First-principles data

fluorinated monoclinic HfO2(-111) surface at a F coverage of 18.3 nm⁻², ligand transfer F* + HBr → Br* + HF, which hands Br to a top Hf atom (originally bonded to 5 F and 3 O), 1.31 nm² slab cell | r2SCAN+rVV10 (remark: the saddle covers only part of the step; the starting site has a lower form; the surface is metastable, as it has a lower form) | Bader charge of the reacting Hf atom at the transition state: 2.71 e | Bader charge of the reacting F atom at the transition state: -0.76 e | Bader charge of the reacting H atom at the transition state: 0.77 e | Bader charge of the reacting Br atom at the transition state: -0.55 e